formula & space group & method & remark & result \\
\hline
K2WCl6 & Fm-3m & PET-OMat-S (machine-learned potential) & - & volume 28.3 Å³/atom \\
ordered Ge$_{0.2}$Si$_{0.8}$C & I-4 & LDA & doubtful & mean electron mass 0.29 m_e \\